DFT results

We ran r²SCAN+rVV10 on C12H10BiCl3N2 in P-1 and found that its energy above hull is 211 meV/atom, its cohesive energy is 4.89 eV/atom, its density is 2.45 g/cm³ and its formation energy with spin-orbit coupling is -0.157 eV/atom.
When HfPd6Sn in P4/mmm is calculated with r2SCAN, the states at the Fermi level per eV per atom of its element (Hf 5d) is 0.18, the states at the Fermi level per eV per atom of its element (Pd 4d) is 0.091, the states at the Fermi level per eV per atom of its element (Sn 5s) is 0.027 and the states at the Fermi level per eV per atom of its element (Sn 5p) is 0.35.